Computed values

Q: What does rev-vdW-DF2 give for an adlayer of atomic Br on N/Ti-terminated TiN(100) (1.07 nm² cell)?
A: The eΦ at an adsorbate coverage of 11.2 per nm² is 5.33 eV and the Bader net charge per adsorbed species (mean) at 11.2/nm² is -0.37 e.

Task: estimate the PBEsol on rescaled r2SCAN geometries result for a free-standing wire, 0.55 nm across and running along [001], of TiSi (space group Pnma) (8 atoms per repeat, as Ti4Si4) (remark: this method missed its lab check on elements' work functions; the density wasn't fully converged).
Answer: WF 4.08 eV

Q: What does rev-vdW-DF2 give for an adlayer of cod on Al-terminated θ-CuAl2(001) (1.83 nm² cell, cod: 1,5-cyclooctadiene)?
A: The eΦ at an adsorbate coverage of 0.5 per nm² is 4.07 eV, the Bader net charge per adsorbed species (mean) at 0.5/nm² is -1.33 e, the eΦ at an adsorbate coverage of 1.1 per nm² is 4.09 eV, the Bader net charge per adsorbed species (mean) at 1.1/nm² is -1.34 e, the eΦ at an adsorbate coverage of 1.6 per nm² is 4.17 eV and the Bader net charge per adsorbed species (mean) at 1.6/nm² is -1.31 e.

Task: estimate the rev-vdW-DF2 result for CH* on Co(0001) (0.85 nm² cell) (remark: the program warned about an electronic state).
Answer: eΦ at an adsorbate coverage of 9.4 per nm² 4.22 eV, Bader net charge per adsorbed species (mean) at 9.4/nm² -0.45 e, eΦ at an adsorbate coverage of 11.8 per nm² 3.98 eV and Bader net charge per adsorbed species (mean) at 11.8/nm² -0.41 e